Compound; Case; Functional; Remark; Result
adsorbate-free Ir(111); "C atom (bonded to 3 H and Ga; C-Ga 1.95 Å; one of 2 alike) of intact adsorbed GaMe3, θ = 0.98 nm⁻²"; RPBE ΔSCF on r2SCAN+rVV10 geometries; "not checked against measurements; at best metastable, as a reacted form is lower"; C 1s CLS (ref.: C bonded to 3 H and Ga in GaMe3 gas, WF of adsorbate-free surface added) -0.64 eV
α-cristobalite SiO2(101) with 4.9 single silanols per nm²; "C atom (in C9H24N3Zr; bonded to 3 H and N; 3.9 Å above the adsorbate-free surface's top heavy atom; one of 2 alike) of the adsorbed product of the step O-H* + Zr(NEtMe)4 → O-Zr(NEtMe)3* + HNEtMe, coverage 0.61 per nm²"; r2SCAN ΔSCF on r2SCAN+rVV10 geometries; "not checked against measurements; the product may have lower forms"; "ΔE_B(C 1s) relative to C bound to 3 H and N in TEMAZr vapor -0.06 eV; initial-state part of the C 1s shift (relative to C bonded to 3 H and N in gaseous Zr(NEtMe)4) 0.37 eV; final-state (screening) part of the C 1s shift (relative to C bonded to 3 H and N in gaseous Zr(NEtMe)4) -0.43 eV"
hydroxylated monoclinic HfO2(-111), with 2.3 terminal OH and 2.3 bridging OH per nm²; C atom (bonded to H, O and 2 C) of intact adsorbed AlMe2(OiPr), coverage 0.76 per nm²; r2SCAN ΔSCF on r2SCAN+rVV10 geometries; not checked against measurements; "chemical shift of the C 1s binding energy against C with H, O and 2 C neighbours in a free dimethylaluminium isopropoxide (DMAI) molecule -0.85 eV; initial-state part of the C 1s shift (relative to C bonded to H, O and 2 C in gaseous AlMe2(OiPr)) 0.27 eV; final-state (screening) part of the C 1s shift (relative to C bonded to H, O and 2 C in gaseous AlMe2(OiPr)) -1.12 eV"
adsorbate-free Ru(0001); "C atom (in C2H6N; bonded to 3 H and N; one of 2 alike) of the adsorbed product of the step Hf(NMe2)4 → Hf(NMe2)3* + NMe2*, θ = 0.99 nm⁻²"; RPBE ΔSCF on r2SCAN+rVV10 geometries; "not checked against measurements; the product may have lower forms"; C 1s CLS (reference: C bonded to 3 H and N in gaseous Hf(NMe2)4, adsorbate-free surface WF added) -0.81 eV
adsorbate-free Mo(110); "C atom (in C12H11Mo; bonded to 2 C and Mo, and to 2 Mo of the surface) of reacted Mo(C6H6)2 (split into C12H11Mo (on Mo) and H (on Mo)), θ = 0.89 nm⁻²"; r2SCAN ΔSCF on r2SCAN+rVV10 geometries; "not checked against measurements; other products may be lower"; "core-level C 1s binding-energy shift (relative to C bonded to H, 2 C and Mo in gaseous Mo(C6H6)2, after adding the adsorbate-free surface's work function) -1.13 eV; initial-state part of the C 1s shift (relative to C bonded to H, 2 C and Mo in gaseous Mo(C6H6)2, after adding the adsorbate-free surface's work function) 1.53 eV; final-state (screening) part of the C 1s shift (relative to C bonded to H, 2 C and Mo in gaseous Mo(C6H6)2, after adding the adsorbate-free surface's work function) -2.66 eV"